{"compound": "hexagonal Na3P(0001) slab", "system": "4.4 Å thick", "method": "PBE+D3(BJ)", "ionization potential (IP) [eV]": 2.60}
{"compound": "GeBiInTe4", "system": "isolated sheet, in-plane strain εxx = εyy = +1%", "method": "r²SCAN+rVV10", "remark": "doubtful", "ionization potential (IP) [eV]": 5.23}
{"compound": "ordered Ge0.4Si0.6(001) slab", "space_group": "C2/m", "system": "H-terminated 10.6 Å slab", "method": "PBEsol", "ionization potential (IP) [eV]": 4.72}
{"compound": "Ta2O5 (tantalum oxide)", "space_group": "Pmmn", "system": "(010) surface, 19.5 Å thick", "method": "r2SCAN", "ionization potential (IP) [eV]": 5.88}